Calculated properties

1. Y3Nb on amorphous HfO2: r2SCAN with HSE06 band edges (remark: a learned potential made the glass; doubtful) φ$_{Bp}$ 4.674 eV
2. c-BN(001)/Zr$_{2}$Co interface: r²SCAN interfacial energy γ 2.90 J m-2
3. SrHfO3/KTa0.25Nb0.75O3 on Ba0.5Ca0.5HfO3(001): a dielectric-dependent hybrid + SOC (remark: this method failed a lab check: barrier for electrons) conduction-band edge of KTa$_{0.25}$Nb$_{0.75}$O$_{3}$ above that of SrHfO$_{3}$ -2.905 eV
4. tetragonal MgF$_{2}$(110)/trigonal AgScSe$_{2}$(10$\bar{1}$0): r2SCAN+rVV10 with HSE06 band edges valence-band edge of MgF$_{2}$ above that of AgScSe$_{2}$ -5.99 eV, conduction-band edge of MgF$_{2}$ above that of AgScSe$_{2}$ 2.29 eV
5. tetragonal Hf$_{5}$Te$_{4}$(110)/tetragonal SrMoO$_{4}$(001) stack: r2SCAN+rVV10 with HSE06 band edges (remark: this method failed a lab check: a barrier's change between two metals on one substrate) φ$_{Bn}$ 0.55 eV, φ$_{Bp}$ 4.63 eV
6. F-terminated diamond(110)/YSi interface: r2SCAN with HSE06 band edges (remark: this method failed its lab check) φ$_{Bn}$ 2.87 eV, φ$_{Bp}$ 2.42 eV
7. α-Ga$_{2}$O$_{3}$(0001)/TiAl interface: r2SCAN with HSE06 band edges (remark: this method failed its lab check) φ$_{Bn}$ 0.09 eV, φ$_{Bp}$ 4.54 eV
8. P42/nmc HfO2(001), distorted by relaxation, on Im-3m Ta(100): r2SCAN+rVV10 (remark: an idealized interface; this method failed its lab check) inverse interface capacitance (electronic response only) -1.6 m²/F, extra SiO₂-equivalent thickness with electronic screening only -0.6 Å
9. Ta$_{2}$O$_{5}$ on top of GaN(0001): r2SCAN with hybrid band edges (remark: a learned potential made the glass; this method failed its lab check) hole tunneling barrier 0.87 eV, IPE threshold 4.47 eV
10. amorphous Mg0.6Al0.4O1.2 on 4H-SiC: dielectric-dependent PBE0 (remark: a learned potential made the glass) computed energy gap of the insulator 6.399 eV
11. Ge(001)/NiGe(212) heterointerface with As atoms occupying Ge sites, incorporated dose: 1.55x10^14 at/cm2: HSE (remark: an idealized interface; the same calculation in r2SCAN failed its lab check) Schottky barrier height for electrons, φ$_{Bn}$ 0.48 eV, barrier height for hole injection from the contact 0.26 eV
12. cubic TmMg(110)/monoclinic LuTaO$_{4}$(010) stack: r2SCAN+rVV10 with HSE06 band edges (remark: this method failed a lab check: a barrier's change between two metals on one substrate; 4f levels left out) φ$_{Bn}$ 0.65 eV, φ$_{Bp}$ 5.06 eV
13. Ca$_{0.5}$Pb$_{0.5}$GeO$_{3}$/LaAlO$_{3}$ heterostructure on a (001) Ca$_{0.5}$Pb$_{0.5}$GeO$_{3}$ substrate: a dielectric-dependent hybrid + SOC (remark: this method failed a lab check: barrier for electrons) conduction-band edge of LaAlO$_{3}$ above that of Ca$_{0.5}$Pb$_{0.5}$GeO$_{3}$ 2.612 eV
14. TiSi$_{2}$(010) (Cmcm)/rhombohedral Ge$_{4}$As$_{2}$Te$_{7}$(0001) interface: r2SCAN+rVV10 d$_{min}$ (film–substrate) 2.68 Å, interfacial dipole energy -0.61 eV
15. monolayer WSeS stacked on monolayer ZrSSe: r2SCAN+rVV10 interfacial binding energy (E$_{b}$) 15.60 meV/Å^2, interlayer distance 3.36 Å, interface dipole potential step -0.053 eV
16. Ba$_{0.6}$Si$_{0.4}$O$_{1.2}$N$_{0.13}$ on top of GaSb: r2SCAN with hybrid band edges (remark: a learned potential made the glass; this method failed its lab check) electron tunneling barrier 2.259 eV, hole tunneling barrier 2.406 eV
17. cubic MgCu$_{2}$(100)/orthorhombic GeSe(001) interface: r2SCAN+rVV10 d$_{min}$ (film–substrate) 2.28 Å, interfacial dipole energy -0.47 eV
18. P4/nmm AgLaOS(102) on Fm-3m Mg2Sn(111): r2SCAN+rVV10 with HSE06 band edges valence-band edge of AgLaOS above that of Mg$_{2}$Sn -2.30 eV, conduction-band edge of AgLaOS above that of Mg$_{2}$Sn 0.05 eV
19. Pd$_{3}$Ni–HfSiO$_{4}$ interface: r²SCAN (remark: a learned potential made the glass; this method failed a lab check: effective work function on HfO₂) Φ$_{m}$,eff 5.160 eV
20. tetragonal WSi$_{2}$(001)/rhombohedral InGaZnO$_{4}$(11$\bar{2}$0) stack: r2SCAN+rVV10 with HSE06 band edges (remark: this method failed a lab check: a barrier's change between two metals on one substrate) φ$_{Bn}$ -0.26 eV, φ$_{Bp}$ 3.25 eV
21. hexagonal InGaO$_{3}$(0001)/orthorhombic Na$_{2}$S$_{5}$(110): r2SCAN+rVV10 with HSE06 band edges valence-band edge of InGaO$_{3}$ above that of Na$_{2}$S$_{5}$ -2.35 eV, conduction-band edge of InGaO$_{3}$ above that of Na$_{2}$S$_{5}$ -1.83 eV
22. HfO$_{2}$(011) (Pbca)/cubic Pt(111) interface: r2SCAN+rVV10 (remark: an idealized interface; this method failed its lab check) inverse interface capacitance (electronic response only) 0.8 m²/F, extra SiO₂-equivalent thickness with electronic screening only 0.3 Å
23. β-AlIn0.25Ga0.75O3/β-Al0.75Ga1.25O3 on β-Al1.25Ga0.75O3(001): a dielectric-dependent hybrid + SOC (remark: this method failed a lab check: barrier for holes) valence-band edge of β-AlIn$_{0.25}$Ga$_{0.75}$O$_{3}$ above that of β-Al$_{0.75}$Ga$_{1.25}$O$_{3}$ -0.031 eV
24. cubic V$_{3}$Sb(100)/orthorhombic V$_{6}$Si$_{5}$(010) interface: r2SCAN+rVV10 work per unit area to separate the interface into two free surfaces 4.60 J m-2, d$_{min}$ (film–substrate) 2.20 Å, Φ(V$_{3}$Sb) − Φ(V$_{6}$Si$_{5}$) -0.67 eV
25. Pnma SrRuO3(100) on R-3m SrCN2(01-12): r2SCAN+rVV10 d$_{min}$ (film–substrate) 2.09 Å, interfacial dipole energy 1.96 eV
26. monolayer SnSe$_{2}$ stacked on monolayer GaTe: HSE06 with r2SCAN's spin-orbit shift computed band gap E$_{g}$ of GaTe 2.105 eV, computed band gap E$_{g}$ of SnSe$_{2}$ 1.452 eV
27. cubic HfRu(110)/orthorhombic YScO$_{3}$(100) interface: r2SCAN+rVV10 (remark: this method failed a lab check: work of separation) work per unit area to separate the interface into two free surfaces 2.29 J m-2
28. P6/mmm TiB2(10-12) on F-43m AlSb(110): r2SCAN+rVV10 with HSE06 band edges (remark: this method failed a lab check: a barrier's change between two metals on one substrate) φ$_{Bn}$ 1.00 eV, φ$_{Bp}$ 0.55 eV
29. HfO$_{2}$ on top of Si: dielectric-dependent PBE0 (remark: a learned potential made the glass; this method failed its lab check) computed energy gap of the insulator 6.232 eV
30. AgMg(110)/NiGe(210): r2SCAN+rVV10 reversible work per unit area to separate the interface into two free surfaces 2.08 J m-2, metal–substrate work of adhesion W$_{a}$ (not exceeding 2σ_metal) 2.08 J m-2, wetting angle 24 °, interfacial distance 1.70 Å
31. Si$_{0.9}$Sc$_{0.1}$O$_{1.95}$ on top of GaN: r²SCAN (remark: a learned potential made the glass) gate insulator density ρ$_{ins}$ 2.341 g/cc, ion-clamped dielectric constant of the insulator 2.259
32. Cd(0001) on MoB(112) (α-MoB structure): r2SCAN+rVV10 reversible work per unit area to separate the interface into two free surfaces 1.88 J m-2, metal–substrate work of adhesion W$_{a}$ (not exceeding 2σ_metal) 0.92 J m-2, wetting angle 0 °, interfacial distance 2.17 Å